First-principles data

[r²SCAN ΔSCF] sandwich of non-crystalline HfO2 between TaN(001) slabs (oxygen content raised by 4.8 atoms per nm²), Ta atom (bonded to 6 N at 2.16 to 2.37 Å and 2 Ta at 2.75 to 2.78 Å; 4.3 Å into the electrode from the electrode's outer plane) in a stack (remark: atoms' shifts narrowly missed their lab check; one small model of the interface; the stack has a lower, rebuilt form): Fermi-referenced Ta 4f binding energy of the solid minus the vacuum-referenced value for TaF5 gas = -11.90 eV, Ta 4f core-level shift relative to the mean binding energy inside the electrode = -0.04 eV